{"compound": "monoclinic zirconium(IV) oxide", "system": "complex of an oxygen self-interstitial and zirconium-site titanium, charge +2, atom: O with 2 O at 1.46 to 1.48 Å, 1 Ti at 2.22 Å and 1 Zr at 2.69 Å, part of the defect", "method": "HSE06 ΔSCF on r²SCAN geometries", "remark": "such values missed their lab check", "O 1s core-level shift with respect to the site-averaged pristine bulk value [eV]": 5.90}
{"compound": "amorphous indium gallium zinc oxide with an atomic ratio of In:Ga:Zn = 1:4:1", "system": "In atom (bonded to 5 O at 2.12 to 2.18 Å), defect-free, quenched sample 5", "method": "LAK on r²SCAN geometries", "remark": "such values missed their lab check, which had only other elements; a learned potential made the glass", "C_Q(¹¹⁵In) [MHz]": -187}
{"compound": "bare Ag(111)", "system": "ordered monolayer of the carboxylic acid C11H5F17O2 (R-COOH → RCOO* + ½ H2, R = 1H,1H,2H,2H-perfluorodecyl), 3.47 molecules per nm², 1 per cell", "method": "optB88-vdW on rev-vdW-DF2 geometries", "remark": "not checked against measurements", "ΔE_rxn per molecule (vs uncoated surface + gas, negative if favourable) [eV]": -1.55}
{"compound": "4H-carborundum", "system": "complex of oxygen in an interstitial position and hydrogen in an interstitial position, net spin 1 μB at charge 0 and 0 μB at charge -1, in a metastable form at charge -1", "method": "HISS", "remark": "one charge is never the lowest (negative U); this method missed its lab check", "(0/-) defect level above the top of the valence band [eV]": 3.52, "(0/-) defect level below the bottom of the conduction band [eV]": 0.16}
{"compound": "SiO₂ on InGaZnO₄ (both amorphous)", "system": "Si atom (bonded to 4 O at 1.59 to 1.65 Å; 2.5 Å from the defect's centre; 2.6 Å into the amorphous SiO2 from the interface) at interstitial O (charge 0; 1.6 Å into the amorphous SiO2 from the interface) in a stack", "method": "PBEsol ΔSCF on HSE06 geometries", "remark": "atoms' shifts narrowly missed their lab check; one small model of the interface; the frozen core made Si's shifts 12% too large in test molecules", "Si 2p BE shift vs. the same atom without the defect [eV]": -0.30, "initial-state contribution to the Si 2p core-level shift relative to the same atom without the defect [eV]": -0.26, "core-hole screening contribution to the Si 2p shift with respect to the same atom in the absence of the defect [eV]": -0.04}
{"compound": "reaction Ru(CH2CHCHCH2)(PhEt)* → Ru(cyclo[C(CHCH3)CHCHCHCHCH])(CH2CHCHCH2)* + H* on Ru(0001) precovered with 7.5 O per nm²", "system": "1.59 nm² cell, PhEt: ethylbenzene", "method": "rev-vdW-DF2", "C-H bond length in the transition state (breaking bond) [Å]": 1.56, "magnitude of the TS imaginary frequency with the slab atoms held fixed [1/cm]": 874, "net Bader charge of the adsorbate at the transition state [e]": 0.13, "zero-point vibrational energy correction to the forward reaction barrier [eV]": -0.13}
{"compound": "CO₂ adsorbate on a clean GaN(101̄0) substrate", "system": "coverage 1.01 per nm², intact", "method": "r²SCAN+rVV10", "shortest bond from adsorbate O to surface Ga [Å]": 2.08, "shortest bond from adsorbate C to surface N [Å]": 1.39, "largest change in d(C–O) from the free to the adsorbed molecule [Å]": 0.130}
{"compound": "boron nitride", "space_group": "F4̄3m, cubic", "system": "complex of hydrogen in an interstitial position and a nitrogen vacancy defect, charge +1, spin 1/2, about C3v symmetry, nucleus: B with 1 H at 1.22 Å and 3 N at 1.54 Å, 1.22 Å from the atom with the most spin", "method": "DD-PBE0 on HSE06 geometries", "a_iso(¹¹B) [MHz]": 139, "axial part b of the boron-11 hyperfine tensor (where A∥ = a + 2b) [MHz]": 19.1, "boron-11 quadrupole coupling constant (QCC) [MHz]": -0.66, "local spin population from Voronoi analysis [electrons]": 0.132}
{"compound": "thermal ALD of CoAl on Al/Co-terminated CoAl(110) from CoCp2, then AlH(CH3)2", "system": "doses: 10 Pa for 2 s then 100 Pa for 10 s, with 5 s purges", "method": "a mean-field microkinetic model on rev-vdW-DF2 (worse than guessing on published processes)", "remark": "this model missed its lab check; the model has no sink for the precursor's carbon, so any that stays limits growth; no growth of CoAl, with solid C favoured; that may be false, as this functional puts deposition too far uphill; not yet steady", "net Al loading per cycle at T = 200 °C [atoms/nm²]": 0.84, "net Al loading per cycle at T = 400 °C [atoms/nm²]": 0.019}
{"compound": "NbSi2", "space_group": "P6222", "system": "Y on Nb's site", "method": "PBEsol on r²SCAN geometries", "remark": "not checked against measurements", "solution energy of Y relative to bulk Y and bulk Nb [eV]": 1.65}
{"compound": "clean GaAs(110) surface", "system": "reaction Bi(CH3)3(g) → Bi(CH3)2* + CH3* (dissociative adsorption; Bi(CH3)2 goes to the As atom and CH3 to the Ga atom) at two bonded surface atoms (bare Ga and bare As), 1.35 nm² cell", "method": "transition-state theory on RPBE//r²SCAN+rVV10", "remark": "r2SCAN+rVV10 missed its lab check on barriers", "log10 r (r in s⁻¹ per free site), from the gas phase at 1 Torr and 400 °C": -9.5, "log10 r (r in s⁻¹ per free site), from the gas phase at 1 Torr and 550 °C": -7.6, "log10 r (r in s⁻¹ per free site), from the gas phase at 1 Torr and 700 °C": -6.3}
{"compound": "oxidation of Si(SiH₃)₂(OH)-H at its Si-H bond by H₂O₂ with added HCl in aqueous solution (cluster model of Si)", "system": "3 further explicit waters, etchant at 1 mol/L, its parts already together, multistep oxidation", "method": "LC-ωPBE-D3(BJ)/SMD//B3LYP-D4", "remark": "this method missed its lab check", "Gibbs free energy of the product complex relative to the separated reactants at 25 °C [kJ mol⁻¹]": -430.6}
{"compound": "SiO2 on diamond(111)", "system": "Si atom (bonded to 4 O at 1.61 to 1.62 Å; 4.5 Å into the amorphous SiO2 from the interface) in a stack", "method": "PBEsol ΔSCF on HSE06 geometries", "remark": "atoms' shifts narrowly missed their lab check; one small model of the interface; the frozen core made Si's shifts 12% too large in test molecules", "Si 2p core-electron binding energy shift (ΔCEBE), with the a-SiO₂ interior average set to zero [eV]": 0.00, "Si 2p binding energy shift without final-state screening, measured from the average line inside the amorphous SiO₂ [eV]": 0.00, "screening contribution to the Si 2p binding energy shift relative to the average in the amorphous SiO₂ interior [eV]": 0.00}
{"compound": "first transition state in the aqueous oxidation of the Si-P bond of SiH2(OH)-PH2 (a cluster model of phosphorus-doped silicon) by H2O2 with F⁻", "system": "3 further explicit waters, etchant at 1 mol/L, its parts already together, multistep oxidation; at this point: Si-O forms and H transfer", "method": "B3LYP-D4/C-PCM", "silicon–phosphorus separation along the bond to the leaving group [Å]": 2.280, "absolute value of the imaginary frequency [1/cm]": 73, "r(Si–O, forming) [Å]": 2.021, "angle between the forming bond and the leaving-group bond [deg]": 90}
{"compound": "tungsten monocarbide", "space_group": "P6̄m2, hexagonal", "system": "rhodium diffusion by exchange with a vacancy, on W's site, paired with a vacancy of W", "method": "optB86b-vdW on r²SCAN geometries", "remark": "not checked against measurements; activation energies built on it missed their lab check", "in-plane migration barrier, (001) plane [eV]": 3.96, "upper limit on the migration energy for diffusion in all three dimensions [eV]": 4.25, "highest saddle-point energy for solute jumps, relative to the most stable solute–vacancy pair [eV]": 3.70}
{"compound": "pristine Ir(111)", "system": "band of the C-C stretch of CH bonded to two C and Co (the lower in wavenumber of 2 such; one mode per cell) at the reacting site after the step CoCp(CO)2 → Co(C5H5)(CO)* + CO*, 1.0 nm² cell", "method": "PBEsol", "remark": "the product may have lower forms", "mean bond length ⟨r⟩ of the stretching bonds [Å]": 1.428}
{"compound": "polar orthorhombic (Pca21) HfO2 with Ti on 12.5% of the cation sites", "system": "(001) film at +2% biaxial strain, one quasi-random Hf28Ti4O64 cell, uniform polarization reversal with the polar and spacer layers swapping roles", "method": "PBEsol", "remark": "the same calculation in r2SCAN+rVV10 missed its lab check; real films switch at far lower fields", "forward-switching intrinsic Ec, from the steepest gradient of the energy–polarization path [MV/cm]": 33.5, "intrinsic coercive field from the maximum slope of the switching path, backward [MV/cm]": 29.6}
{"compound": "clean SnO₂(110) (rutile)", "system": "band of the symmetric Mo-O stretch of O bonded to Mo and two Sn (one mode per cell) at the reacting site after the step MoO2Cl2 → MoO2Cl* + Cl*, 1.3 nm² cell", "method": "PBEsol", "remark": "such values missed their lab check in r2SCAN+rVV10; the product may have lower forms", "ν̃_harm [1/cm]": 605}
{"compound": "amorphous GaZnO_x (Ga/Zn = 1/1)", "system": "Zn atom (bonded to 4 O at 1.87 to 2.03 Å), defect-free, quenched sample 6", "method": "LAK on r²SCAN geometries", "remark": "such values missed their lab check; a learned potential made the glass", "⁶⁷Zn NQCC (C_Q) [MHz]": -22.9}
{"compound": "Zn2SnO4", "space_group": "P4122", "system": "W on Sn's site", "method": "r2SCAN", "remark": "the spin is unsure", "number of unpaired electrons per defect of charge +2": 0.0, "number of unpaired electrons per defect of charge +1": 1}
{"compound": "Mo3Si", "space_group": "Pm-3n", "system": "randomly placed C atoms on Mo sites, 6.2 per 100 lattice sites, or 8% of the Mo sites", "method": "PBEsol", "remark": "many defects may have changed form on relaxing", "typical dNN(C–C) [Å]": 3.35, "typical nearest-neighbor distance from C to Si [Å]": 2.00, "typical nearest-neighbor distance from C to Mo [Å]": 2.16, "typical dNN(Si–Si) [Å]": 4.06, "typical nearest-neighbor distance from Si to Mo [Å]": 2.59, "typical dNN(Mo–Mo) [Å]": 2.44}
{"compound": "Si–N bond-breaking reaction between H₃PO₄ and Si(OH)₃-NHSiH₃ (silicon nitride in the cluster approximation) under aqueous conditions", "system": "6 further explicit waters, etchant at 1 mol/L, associative path", "method": "ωB97M-V/SMD//B3LYP-D4", "remark": "this method missed its lab check; ωB97M-V's Si-N barriers are far below those from measured etch rates", "gas-phase electronic contribution to ΔG‡ at 25 °C [kJ mol⁻¹]": -57.4, "solvation contribution to the Gibbs free energy of activation (implicit solvent, 25 °C) [kJ mol⁻¹]": 14.4, "zero-point energy contribution to the Gibbs free energy of activation at 25 °C [kJ mol⁻¹]": 19.5, "finite-temperature enthalpy correction to the Gibbs free energy barrier (without ZPVE) at 25 °C [kJ mol⁻¹]": -3.2, "entropy term (-TΔS) of the free energy barrier at 25 °C [kJ mol⁻¹]": 63.2}
{"compound": "trinickel silicide", "space_group": "Pm3̄m, cubic", "system": "L12 structure, in tension along [111], other stresses relaxed", "method": "RPBE", "true tensile stress σ at ε = 1% [GPa]": 2.95, "true tensile stress σ at ε = 2.5% [GPa]": 7.04, "true tensile stress σ at ε = 5% [GPa]": 13.0, "true tensile stress σ at ε = 7.5% [GPa]": 17.8}
{"compound": "interstitial O near the interface of Hf0.5Zr0.5O2/SiO2 on Si(001)", "system": "0.9 Å into the amorphous SiO2 from interface 1, the upper (001) face of Si against SiO2, bonded to 2 Si at charge +1, bonded to 2 Si at charge -2", "method": "HSE06", "remark": "one site in one model; a metastable level; its rebonding leaves an atom further out short of a bond; the defect moves or rebonds away from this site; not converged with the cell's size; this method missed its lab check", "vertical (Franck–Condon) transition level from charge state +1 to 0, above EV of Si [eV]": 0.24, "energy gained by relaxing the defect in charge state 0 from the geometry of charge state +1 [eV]": 0.19, "1D configuration coordinate offset ΔQ, charge states +1/0 [amu^½ Å]": 2.6}
{"compound": "clean AlN(112̄0) surface", "system": "reaction B(C2H5)3(g) → B(C2H5)2* + C2H5* (dissociative adsorption; B(C2H5)2 goes to the N atom and C2H5 to the Al atom) at two bonded surface atoms (bare Al and bare N), 1.07 nm² cell", "method": "r²SCAN+rVV10", "zero-point energy correction to the activation barrier from the adsorbed state [eV]": -0.04, "ZPE correction to the TS energy (relative to separated reactants) [eV]": -0.04, "ZPE correction to E_ads (before reaction) [eV]": 0.00, "zero-point-energy change from the separated reactants to the product [eV]": -0.02}
{"compound": "oxidation of the Si-Si bond in the silicon cluster model Si(SiH₃)₂F-SiH₃ by aqueous H₂O₂/NH₃", "system": "3 further explicit waters, etchant at 1 mol/L, its parts already together, multistep oxidation", "method": "LC-ωPBE-D3(BJ)/SMD//B3LYP-D4", "remark": "this method missed its lab check; the change with temperature is unreliable", "log10 of the Eyring rate constant per bond (s⁻¹) at 80 °C and 1 M preassociated etchant": 3.6}
{"compound": "InF3(01-12)", "system": "ligand transfer F* + B(CH3)3 → CH3* + BF(CH3)2, which hands CH3 to a top In atom (originally bonded to 6 F), 1.17 nm² cell", "method": "rev-vdW-DF2//r²SCAN+rVV10", "remark": "r2SCAN+rVV10 missed its lab check on barriers", "barrier height measured from the adsorbed state [eV]": 0.05, "transition-state energy relative to the separated reactants [eV]": -0.29, "energy barrier of the back reaction from the adsorbed products [eV]": 0.52}
{"compound": "hafnium zirconate", "space_group": "Pc, monoclinic", "system": "hafnium-site antimony, net spin 1 μB at charge -2 and 0 μB at charge -3, in a metastable form at charge -2", "method": "DD-r²SCAN", "remark": "one charge is never the lowest (negative U); the same atoms are lower as another defect; such values missed their lab check", "relaxation energy in charge state -2, from the equilibrium geometry of charge state -3 [eV]": 0.97, "mean number of phonons emitted (Huang–Rhys factor) on relaxing in charge state -2 from the charge -3 geometry": 44, "accepting-mode phonon energy ħΩ for charge state -2, along the -2/-3 configuration coordinate [meV]": 17, "relaxation energy in charge state -3, from the equilibrium geometry of charge state -2 [eV]": 1.27, "mean number of phonons emitted (Huang–Rhys factor) on relaxing in charge state -3 from the charge -2 geometry": 50, "accepting-mode phonon energy ħΩ for charge state -3, along the -2/-3 configuration coordinate [meV]": 21}
{"compound": "surface-bound Al(CH₂CHCH₂)Cl₂ on aluminum-terminated NiAl(100)", "method": "rev-vdW-DF2", "max. Al-Cl bond length (adsorbate) [Å]": 2.37}
{"compound": "sphalerite-type cadmium(II) telluride", "system": "cadmium-site germanium, in its lowest form at each charge", "method": "DD-r²SCAN", "remark": "not checked against measurements", "relaxation volume (charge state +2, electron reservoir at the VBM) [Å³]": 4.8, "relaxation volume in charge state +2 with the Fermi level at the conduction band minimum [Å³]": 31.6, "biaxial strain coefficient of the formation energy ((001) plane, tensile strain positive) in charge state +2, Fermi energy at the valence-band maximum [meV/%]": -8, "strain derivative of the defect formation energy under uniaxial tension along [110], charge state +2, Fermi level at the VBM [meV/%]": -4}
{"compound": "C", "space_group": "Fd-3m", "system": "Mg on C's site next to Sn on C's site, charge +1, spin 1/2, about Cs symmetry, nucleus: C with 3 C at 1.49 to 1.61 Å, 1 Mg at 1.87 Å and 1 Sn at 2.31 Å, 3.11 Å from the atom with the most spin, mean of 2 alike", "method": "DD-PBE0 on HSE06 geometries", "isotropic ¹³C hyperfine coupling constant [MHz]": 37.2, "dipolar ¹³C hyperfine coupling constant T (A∥ = a_iso + 2T) [MHz]": 16.8, "local spin population from Voronoi analysis [electrons]": 0.135}
{"compound": "bare Rh(111) surface", "system": "Cl atom (in Cl2Ti; bonded to Ti, and to Rh of the surface; one of 2 alike) of the adsorbed product of the step TiCl3* → TiCl2* + Cl* (earlier: TiCl4 dissociates at its bond to Cl), coverage 1.01 per nm²", "method": "RPBE ΔSCF on r²SCAN+rVV10 geometries", "remark": "not checked against measurements; the product may have lower forms", "Cl 2p3/2 BE shift (after adding the work function of the surface without adsorbates, reference: Cl attached to Ti in TiCl₄ vapor) [eV]": -2.49}